DFT results

Within r²SCAN, the point defect V_{Pb}[0] in hexagonal La5Pb3S (P63/mcm, #193) (calculated in a cell of 36 atoms) is found to have a mean outward shift of the defect site's first shell of neighbours of 0.011 Å and a largest shift of a host atom of 0.123 Å. The point defect V_{In}[0] in tetragonal Pd2InO4 (I41/a, #88) (calculated in a cell of 28 atoms) was studied in HSE, where its density of states within about 0.4 eV of the Fermi level equals 0.408 states/eV per atom.